At the DFT-r2SCAN level, CaAuGa₆ [P4/mmm] shows an energy of formation of -0.3 eV/atom.

At the AM05 level, Sr₂CuNi₃P₄ [P4̄m2] (remark: doubtful: it includes the strain energy of another functional's geometry) shows an energy of formation of -0.8 eV/atom.

According to DFT-HSE06, ordered CuCNSe₀.₅S₀.₅ [Pm] (remark: doubtful: it includes the strain energy of another functional's geometry) has an energy of formation of 0.2 eV/atom.

At the DFT-HSE06 level, In₂Ga₂B₄AsP₇ [P1] (P1 order with 26% unlike pairs) (remark: doubtful: a label or description may not fit the structure that was computed) shows an energy of formation of -0.2 eV/atom.

At the DFT (LDA) level, Ge₂In₂S₅ [P3̄m1] (remark: doubtful: it includes the strain energy of another functional's geometry) shows an energy of formation of -0.5 eV/atom.

At the DFT (LDA) level, Sn₂H₂Cl₄ [P2₁/c] shows an energy of formation of -0.8 eV/atom.

At the DFT-PBEsol level, MnPd2Ga [I4/mmm] shows an energy of formation of -0.4 eV/atom. Experimentally, MnPd2Ga (L21, Fm-3m) has a formation enthalpy of -218 kJ/mol, or -0.565 eV/atom.

According to DFT-r2SCAN, FeCo₄Ni₂ [R3m] (remark: doubtful: it includes the strain energy of another functional's geometry) has an energy of formation of 0.0 eV/atom.

At the PET-OMat-S (machine-learned potential) level, CdBeSSe [R3m] shows an energy of formation of -0.7 eV/atom.

At the optPBE-vdW level, uzonite (As₄S₅) shows an energy of formation of -0.2 eV/atom.

According to DFT-PBEsol, Ag7Ni2 [I4/mmm] (started as I4/mmm) has an energy of formation of 0.1 eV/atom.

At the DFT-r2SCAN level, Au₂CuBi [Fm3̄m] shows an energy of formation of 0.2 eV/atom.

At the DFT-r2SCAN level, MoCo₅ [Cmmm] shows an energy of formation of 0.1 eV/atom.

At the DFT (LDA) level, Ca2GeS4 [P21/m] (remark: doubtful: it includes the strain energy of another functional's geometry) shows an energy of formation of -1.5 eV/atom.

According to LAK, Pb₇S₃SeTe₃ [R3m] (remark: doubtful: it includes the strain energy of another functional's geometry) has an energy of formation of -0.6 eV/atom.

At the DFT-PBEsol level, Mn5FeCo6 [Cmmm] shows an energy of formation of 0.0 eV/atom.

According to PET-OMAD-S (machine-learned potential), V₂Ir₃Zn [P4/mmm] has an energy of formation of -0.4 eV/atom.

At the DFT-r2SCAN level, Pb₂HgSeTe₂ [I4/mmm] shows an energy of formation of -0.3 eV/atom.

According to DFT (LDA), Sr₃ZnSb₂O₉ [P3̄m1] (remark: doubtful: it includes the strain energy of another functional's geometry) has an energy of formation of -2.5 eV/atom.

According to PET-OMAD-S (machine-learned potential), ZrTa₃Ga₂ [Fmm2] has an energy of formation of -0.3 eV/atom.

At the MACE-MPA-0 (machine-learned potential) level, TaMoFe₄ [P3̄m1] shows an energy of formation of -0.1 eV/atom.

According to DFT-r2SCAN, LiIrF₆ [R3̄m] has an energy of formation of -1.9 eV/atom.

At the rev-vdW-DF2 level, ordered Si₀.₇₅Ge₀.₂₅O₂ [I4̄2m] shows an energy of formation of -2.4 eV/atom.

At the DFT-HSE06 level, LaPtSn [F4̄3m] shows an energy of formation of -1.0 eV/atom.